[r²SCAN] Ga3Al2P4Sb (Cm, #8), Mg(Al) (next to 4 P), 1-in-6 replacement: substitution energy = 0.52 eV
[HSE] Ca3Mg4Sc (P4/mmm, #123), (110) facet, 5.3 Å thick layer (remark: doubtful): DOS near EF (about ±0.2 eV) = 0.809 states/eV per atom
[r²SCAN] SrCu4Sn2 (I4/mcm), (101) surface, 8.4 Å film: DOS near EF (about ±0.2 eV) = 0.377 states/eV per atom
[PET-OMAD-S (machine-learned potential)] Ir2Sn3 (C2/c), (010) surface, 9.0 Å film: surface formation energy = 1.15 J/m²
[r2SCAN+D3(BJ)-ATM] Hf5SnSb2 (C2/c, #15), In(Sn), 1-in-4 replacement: substitution energy = 0.14 eV
[GGA-PBEsol] ordered SrMg0.5Zn0.5 (P4/mmm, #123): bulk modulus B = 24 GPa
[r2SCAN+D3(BJ)] PdAl2 (Pnma, #62), Li(Pd), 1-in-8 replacement: DOS near EF (about ±0.4 eV) = 0.230 states/eV per atom
[LDA] Al4Si (I4/m, #87) (remark: doubtful: it includes the strain energy of another functional's geometry): E_f = 0.06 eV per atom
[LDA] NbMoSi2C4 (P3m1, #156), In(Mo), 1-in-4 replacement (remark: doubtful: the average over energy may be far from the value at the Fermi level itself, and can even change the other way): DOS near EF (about ±0.4 eV) = 0.433 states/eV per atom
[GGA-PBEsol] MgCd2ZnS4 (I-4), neutral Zn-on-Cd antisite (site 2 of 2), 32-atom cell, from the pure elements: defect formation energy = -0.22 eV
[SevenNet-0 (machine-learned potential)] V3Ru2Fe2 (R-3m): mean atomic volume = 12.5 Å³/atom
[HSE12s] HfZrIr4Zn2 (P4/mmm, #123) (remark: doubtful): DOS near EF (about ±0.4 eV) = 0.087 states/eV per atom
[TASK] MgPt5P (P4/mmm, #123), Cl(P), 1-in-4 replacement: DOS near EF (about ±0.4 eV) = 0.388 states/eV per atom
[HSE] Ba4Li3AgCu4As8 (I-42m, #121): DOS near EF (about ±0.4 eV) = 0.301 states/eV per atom, formation energy referenced to the P4/nmm phases of BaAgCuAs2 and BaLiCuAs2 = -6.330 meV atom⁻¹
[GGA-PBEsol] NiCu6 (C2/m): mean atomic volume = 11.2 Å³/atom
[WC] PoSe3 (Im-3m, #229), (001) facet, 8.8 Å thick layer (remark: doubtful: it includes the strain energy of another functional's geometry): surface formation energy = 0.27 J/m²
[GGA-PBEsol] Co2Ni7, (11-20) thin film, t_film ≈ 8 Å, surface ∥ parent {211}_cubic, outermost Ni → Al: workfunction = 4.52 eV
[r2SCAN+SOC] Ca8As5Se (I-4, #82): DOS near EF (about ±0.4 eV) = 0.478 states/eV per atom
[GGA-PBEsol] YTiIr2Al (I-4m2, #119): DOS near EF (about ±0.2 eV) = 0.752 states/eV per atom, Hill shear modulus = 27.76 GPa, VRH Young's modulus = 78.59 GPa, stiffness matrix element C11 = 174.2 GPa, stiffness matrix element C12 = 137.7 GPa, stiffness matrix element C13 = 137.6 GPa
[rVV10] Li2ThBr6 (P-31m, #162), freestanding sheet, number of layers: 1: cleavage energy Ecl = 0.23 J/m²
[GGA-PBEsol] Ir5ZnAl4 (P4/mmm) (remark: without LO-TO splitting): highest Γ-point phonon frequency = 445 cm^-1
[HSE] CdZn2S3 (Cm, #8), In(Cd) (site 2 of 2), 1-in-6 replacement (remark: doubtful: the moment doesn't fit the electron count, so bands are partly filled on this k-mesh): calculated widest DOS gap near the Fermi level EF = 2.099 eV, calculated E_LUMO − E_HOMO = 0.000 eV, total spin magnetic moment of the cell = 0.750 Bohr magnetons, largest local spin magnetic moment μ_spin = 0.234 Bohr magnetons
[GGA-PBEsol] Fe3Ga2 (R-3m, #166), (10-11) facet, 10.1 Å thick layer: average nearest-neighbor distance = 2.423 angstrom, film thickness (nucleus to nucleus) = 9.227 angstrom, shortest interatomic distance = 2.389 angstrom
[PBEsol+DMFT] Mn2FePdNi2 (P4mm, #99), (110) facet, 3.9 Å thick layer: maximum long-time d-shell magnetic moment in the paramagnetic phase = 4.057 Bohr magnetons, max. d-shell μ_inst = 4.121 Bohr magnetons
[GGA-PBEsol] BeZnGe2As4 (I-4, #82): bulk modulus B = 72 GPa
[LDA] InGa6P7 (R3m, #160), Pb(Ga) (site 1 of 6), 1-in-18 replacement (remark: doubtful: it includes the strain energy of another functional's geometry): substitution energy = 2.11 eV
[HSE] Cs2CuAuBr6 (I4/mmm, #139), (100) facet, 3.8 Å thick layer: surface formation energy = 0.09 J/m²
[GGA-PBEsol] Fe2Co3Ga (P-3m1, #164), (10-10) facet, 10.3 Å thick layer: surface formation energy = 2.73 J/m²
[HSE] MnRhCl6 (C2, #5), freestanding sheet, 2 monolayers: ionization potential = 7.68 eV
[HSE] WMo14Al (P4/mmm, #123), neutral V(Mo) (site 3 of 5), 32-atom supercell, elemental reference states (remark: doubtful: it includes the strain energy of another functional's geometry): defect formation energy = 4.35 eV
[mBJ] MgCu2TiS4 (I-4): directionally averaged hole effective mass (harmonic mean) = 1.686 m0
[MACE-MPA-0 (machine-learned potential)] Cu2InAlO4 (Pmma, #51), neutral In(i), 32-atom supercell, elemental reference states: defect formation energy = 2.83 eV